{"formula": "tetragonal Pd5Au2O8", "sg": "P41212, #92", "xc": "DFT (PBEsol)", "shear modulus [GPa]": 32, "Young's modulus [GPa]": 88}
{"formula": "triclinic Be3Sn2P4Se", "sg": "P1, #1", "xc": "r2SCAN meta-GGA", "electronic permittivity by r2SCAN": 9.04}
{"formula": "Be2AlF7", "sg": "R-3", "xc": "r2SCAN meta-GGA", "electronic permittivity by r2SCAN": 1.72}
{"formula": "rhombohedral Zr3Mo3GeC5", "sg": "R3m, #160", "xc": "r2SCAN with the coupling to phonons", "Sommerfeld coefficient γ in r2SCAN [mJ/(mol K²)]": 32.16}
{"formula": "TiBeSi", "sg": "P63/mmc", "xc": "r2SCAN meta-GGA", "resistivity at 300 K of a square wire 8 nm wide in r2SCAN [μΩ cm]": 29.0}
{"formula": "In2SeS", "sg": "P212121", "xc": "r2SCAN+rVV10", "formation energy [eV per atom]": -0.66}
{"formula": "AlB2-type TaB2", "sg": "P6/mmm", "xc": "r2SCAN meta-GGA", "magnetic moment [μB per atom]": 0.00}
{"formula": "Mg2TiCl6", "sg": "Pnnm", "xc": "r2SCAN+U+rVV10", "largest atomic moment [μB]": 1.56, "magnetisation [T]": 0.00, "lead of parallel spins over the best other order [meV per magnetic atom]": -1}
{"formula": "cubic RuTeS", "sg": "P213, #198", "xc": "HSE06 hybrid DFT", "calculated least direct gap [eV]": 1.68}
{"formula": "cubic Y2O3", "sg": "Ia-3, #206", "case": "wavelength: 193, thickness: 2000, diameter: 50, bias: 3, gap: HSE06, bands: semilocal", "xc": "a photodiode's simulation (drift-diffusion, with HSE06's gap and AMSET on r2SCAN's bands)", "photodiode bandwidth [GHz]": 6.37, "quantum efficiency at 193 nm [%]": 100, "bandwidth-efficiency product [GHz]": 6.37, "saturation current density [A/cm²]": 640.3}
{"formula": "trigonal SiC", "sg": "P-3m1, #164", "xc": "HSE06 hybrid DFT", "calculated band gap [eV]": 1.19, "experimental value": "SiC (8H, P63mc): band gap 2.86 eV (indirect, exciton gap)"}
{"formula": "TaC", "sg": "P63/mmc", "xc": "r2SCAN+rVV10", "mean ε2 of the transitions between bands from 800 to 2500 nm": 70.4, "mean absorption of a small sphere in water from 700 to 1350 nm [μm² per μm³]": 3.1, "mean absorption of a small sphere in water from 400 to 700 nm [μm² per μm³]": 22.4}
{"formula": "CuAu-type CuInS2", "xc": "HSE06 hybrid DFT", "calculated band gap [eV]": 1.20, "experimental value": "CuInS2 (chalcopyrite, I-42d): band gap 1.53 eV (300 K)"}
{"formula": "rhombohedral Tl2MgNiAl14F48(10-11) surface", "sg": "R3m, #160", "xc": "r2SCAN meta-GGA", "remark": "may be polar", "surface energy [J/m²]": 0.88}
{"formula": "orthorhombic Mo5Ir3(011) surface", "sg": "Amm2, #38", "xc": "r2SCAN meta-GGA", "surface energy [J/m²]": 2.58}
{"formula": "rhombohedral TbScSe2", "sg": "R-3m, #166", "xc": "r2SCAN, harmonic", "lowest optical phonon at Γ (negative if imaginary) by r2SCAN [cm⁻¹]": 65, "highest phonon at Γ without the LO shift by r2SCAN [cm⁻¹]": 218, "lowest phonon among the waves that double the cell (negative if imaginary) by r2SCAN [cm⁻¹]": 35, "most imaginary phonon (negative, or 0 if there is none) by r2SCAN [cm⁻¹]": 0, "top of the phonon spectrum by r2SCAN [cm⁻¹]": 220, "mean phonon frequency by r2SCAN [cm⁻¹]": 136}
{"formula": "Tc4C", "sg": "R-3m", "case": "spin-orbit: if heavy", "xc": "linear response in r2SCAN", "electron-phonon coupling λ": 0.69}
{"formula": "rhombohedral B4C3", "sg": "R-3m, #166", "xc": "r2SCAN meta-GGA", "volume [Å³ per atom]": 8.2}
{"formula": "rhombohedral GaAl2C", "sg": "R-3m, #166", "xc": "r2SCAN meta-GGA", "formation energy [eV per atom]": -0.02}
{"formula": "monoclinic Cs4ZnBeSn2Te8", "sg": "Cc, #9", "xc": "r2SCAN+rVV10", "density [g/cm³]": 4.86, "energy above competing phases [meV/atom]": 3, "cohesive energy [eV/atom]": 3.01}
{"formula": "rhombohedral CaLuAgTe3", "sg": "R3m, #160", "xc": "r2SCAN meta-GGA", "volume [Å³ per atom]": 31.6}
{"formula": "Hg3ZnS4", "sg": "I-42m", "xc": "r2SCAN+rVV10", "bulk modulus [GPa]": 66}
{"formula": "tetragonal Mo5Si3", "sg": "I4/mcm, #140", "xc": "anisotropic Eliashberg theory in PBEsol", "superconducting temperature by anisotropic Eliashberg theory [K]": 1.8}
{"formula": "orthorhombic CaScO(BO3)", "sg": "Pnma, #62", "xc": "r2SCAN meta-GGA", "formation energy [eV per atom]": -3.37}
{"formula": "orthorhombic InSn3As", "sg": "Pmn21, #31", "case": "gap: HSE06, wavelength: 365, period: 100, width: 30, height: 150", "xc": "r2SCAN, with independent particles", "film's refractive index n at 365 nm": 3.67, "film's extinction coefficient k at 365 nm": 2.64}
{"formula": "trigonal WO3", "sg": "P31m, #157", "xc": "r2SCAN meta-GGA", "magnetic moment [μB per atom]": 0.00}
{"formula": "Y4C7", "sg": "P21/c", "xc": "r2SCAN meta-GGA", "bulk modulus [GPa]": 118}
{"formula": "orthorhombic KGeNbO5", "sg": "Pnma, #62", "xc": "r2SCAN+rVV10", "formation energy [eV per atom]": -2.41}
{"formula": "monoclinic Pd3Si2(101) surface", "sg": "P21/m, #11", "xc": "r2SCAN meta-GGA", "surface energy [J/m²]": 1.25}
{"formula": "monoclinic Tl2CuCdScTe4", "sg": "Cm, #8", "xc": "r2SCAN meta-GGA", "formation energy [eV per atom]": -0.67}
{"formula": "tetragonal Zn3Al", "sg": "P4/mmm, #123", "xc": "r2SCAN, from the Fermi surface", "mean plasma frequency [eV]": 11.30}
{"formula": "TiO2-OI", "xc": "HSE06 hybrid DFT", "calculated least direct gap [eV]": 3.71, "density [g/cm³]": 4.66, "energy above competing phases [meV/atom]": 88, "experimental value": "band gap 3.0 eV (brookite), density 4.119 g/cm³ (brookite, X-ray density)"}